DFT results

According to r2SCAN+rVV10, tricarbonyl(trimethylenemethane)ruthenium adsorbed on a full inhibitor layer of acetic acid (bound by AcOH + OH* → C2H3O2* + H2O; 3.4 per nm²) on amorphous SiO₂ with 4.1 OH per 100 Å² of surface (1.45 nm² cell) (remark: one patch of a glass that a learned potential made; the slab has a lower form) has a shortest carbon–oxygen distance, from the molecule to an inhibitor of 3.03 Å, a z(Ru, precursor) − z(top heavy atom, undisturbed layer) of 0.7 Å and a Bader net charge of the adsorbate of 0.01 e.